r2SCAN predicts that WSiO4 in Pmm2, orthorhombic (Pmm2 order with 40% unlike pairs) (remark: doubtful) has an energy difference ΔE with respect to the I41md ordered configuration of -21.16 meV atom⁻¹.

MACE-MPA-0+D3(BJ) (machine-learned potential) gives ZrSnO4 in P-421m an energy difference ΔE with respect to the I41md ordered configuration of -9.755 meV atom⁻¹.

SCAN+rVV10 predicts that MoGeO4 in Pmmm (remark: doubtful: it includes the strain energy of another functional's geometry) has an energy difference ΔE with respect to the I41md ordered configuration of 35.40 meV atom⁻¹.

HSE06 predicts that Hf4CO in Pmmm, orthorhombic (remark: doubtful: it includes the strain energy of another functional's geometry) has an energy difference ΔE with respect to the I41md ordered configuration of 10.62 meV atom⁻¹.

vdW-DF predicts that IrAlO4 in P-421m (remark: doubtful: it includes the strain energy of another functional's geometry) has an energy difference ΔE with respect to the I41md ordered configuration of 10.88 meV atom⁻¹.

PET-OMat-S (machine-learned potential) predicts that VGeO4 in Cmmm, orthorhombic has an energy difference ΔE with respect to the I41md ordered configuration of -0.554 meV atom⁻¹.

OFR2 gives AlPtO4 in Pmmm, orthorhombic (remark: doubtful: it includes the strain energy of another functional's geometry) an energy difference ΔE with respect to the I41md ordered configuration of 123.4 meV atom⁻¹.